First-principles data

- an isolated pair of neutral Mg and Ta atoms, lowest electronic state found: scalar-relativistic r2SCAN E_HOMO at R = 1.2 Å -3.62 eV, E_HOMO at R = 1.3 Å -3.68 eV, E_HOMO at R = 1.4 Å -3.55 eV, E_HOMO at R = 1.5 Å -3.64 eV, E_HOMO at R = 1.6 Å -3.60 eV, E_HOMO at R = 1.8 Å -3.28 eV
- neutral K atom interacting with a neutral Ga atom in vacuum, lowest electronic state identified: scalar-relativistic r2SCAN E_HOMO at R = 0.5 Å -3.53 eV, E_HOMO at R = 0.6 Å -3.60 eV, E_HOMO at R = 0.7 Å -3.39 eV, E_HOMO at R = 0.8 Å -3.37 eV, E_HOMO at R = 0.9 Å -3.37 eV, E_HOMO at R = 1 Å -3.36 eV